Simulation summary

In₁₃P₁₁S₃ (space group P3, no. 143) by DFT (r2SCAN) -> shear modulus 28 GPa, Young's modulus 72 GPa
LiLa₃TiO₇ (space group P2₁, no. 4) by DFT (r2SCAN) -> volume per atom 13.0 A^3/atom
Co₂Zr₂TaN₅ (space group P1̄, no. 2) by DFT (r2SCAN) -> total magnetic moment per atom 0.00 μB/atom
Ag₃F₈ (space group P2₁/c, no. 14) by DFT (r2SCAN) -> energy cost of F₂ loss 1.34 eV per molecule
Ti₂VMn (space group Fm3̄m, no. 225) by revTPSS -> ρ 5.98 g/cc, N(EF) 0.87 per eV per atom
ScVN₂ (space group I4₁/amd, no. 141) by DFT (r2SCAN) -> ρ 5.09 g/cc, ΔE vs. competing phases 91 meV/atom, cohesion energy 6.25 eV atom⁻¹, N(EF) 0.17 per eV per atom
SrYAlTiO6 (space group P21) by hybrid DFT (HSE06) -> calculated smallest direct gap 4.94 eV, calculated band gap including spin-orbit coupling 4.89 eV
NiZr2O5 (space group P21/c) by r2SCAN+U -> formation enthalpy -3.10 eV atom⁻¹
h-yttrium orthoferrite (space group P6₃cm, no. 185) by hybrid DFT (HSE06) -> calculated smallest direct gap 3.07 eV; vs measured: YFeO3 (Pnma): band gap = 2.6 eV (n-type)
CoMn₂S₃ (space group R3̄m, no. 166) by r2SCAN+rVV10 -> ρ 4.55 g/cc, ΔE vs. competing phases 62 meV/atom, cohesion energy 4.36 eV atom⁻¹
Li₂CuScN₂ (space group P4̄m2, no. 115) by DFT (PBEsol) -> total magnetic moment per atom 0.00 μB/atom
Ca₄Cu₃TiO₉ (space group Ima2, no. 46) by r2SCAN+U -> total magnetic moment per atom 0.00 μB/atom
copper(II) metaphosphate (CuP₂O₆) (space group C2/c, no. 15) by DFT (r2SCAN) -> bulk elastic modulus 57 GPa
NiIrO₄ (space group Cmmm, no. 65) by DFT (r2SCAN) -> formation enthalpy -0.96 eV atom⁻¹
Cd₄Zn₇CoMo₁₂O₄₈ (space group P1, no. 1) by r2SCAN+U (remark: the magnetic order is undecided) -> total magnetic moment per atom 0.04 μB/atom
Fe₅Si₃ (space group P4/mmm, no. 123), double counting: fixed, bands: pbesol, kelvin: 600 by PBEsol+DMFT at 600 K with a fixed double counting -> DMFT magnetic-ion character of the band-edge states (lesser of the two edge values, 0 if there is no gap or a broad band defines it) 0.00 %
Ba2OsC2 (space group Fmmm) by DFT (r2SCAN) -> formation enthalpy 0.08 eV atom⁻¹
(210) orthorhombic platinum monogermanide surface by DFT (r2SCAN) -> workfunction 5.00 eV
La₃Nb₂Ge₂ (space group Pmma, no. 51) by DFT (r2SCAN) -> total magnetic moment per atom 0.00 μB/atom
MgVCrCuZnSn (space group Cmcm, no. 63) by DFT (r2SCAN) (remark: the magnetic order is undecided) -> total magnetic moment per atom 0.00 μB/atom
NbCo (space group R3̄m, no. 166) by DFT (r2SCAN) (remark: the magnetic order is undecided) -> maximum on-site magnetic moment 1.91 μ_B, saturation magnetisation μ_0M_s 0.27 T, spin polarization ratio at the Fermi energy (absolute value) 14 %, energy of the lowest non-ferromagnetic order relative to the ferromagnetic state -7.4 meV per magnetic atom
Ba₃Sm₄O₉ (space group C2/m, no. 12) by r2SCANh -> formation enthalpy -3.35 eV atom⁻¹
Si₂Sb₂Te (space group P3̄m1, no. 164), non-spin-polarized by r2SCAN+rVV10 -> formation enthalpy 0.03 eV atom⁻¹
Ga₂CrO₅ (space group C2/c, no. 15) by r2SCAN+U -> ρ 5.75 g/cc, ΔE vs. competing phases 65 meV/atom
Nb₂V₄O₉ (space group Cc, no. 9) by hybrid DFT (HSE06) -> calculated smallest direct gap 1.03 eV
Ca2SnPF3 (space group P63mc) by DFT (r2SCAN) -> ρ 3.76 g/cc, ΔE vs. competing phases 22 meV/atom, cohesion energy 4.84 eV atom⁻¹
BiSb₂S₅ (space group Imm2, no. 44) by r2SCAN+rVV10 -> formation enthalpy -0.33 eV atom⁻¹
GeNbO4 (space group Pc) by DFT (r2SCAN) -> formation enthalpy -2.26 eV atom⁻¹
CuCoAsO5 (space group P-1) by r2SCAN+U+rVV10 -> volume per atom 9.8 A^3/atom
CdZnTe2 (space group I-42d) by r2SCAN+rVV10 -> total magnetic moment per atom 0.00 μB/atom
ZrTaN₃ (space group Ibca, no. 73) by DFT (r2SCAN) -> volume per atom 12.3 A^3/atom
RhTaMoO₇ (space group P2₁/c, no. 14) by r2SCAN+rVV10 -> formation enthalpy -2.16 eV atom⁻¹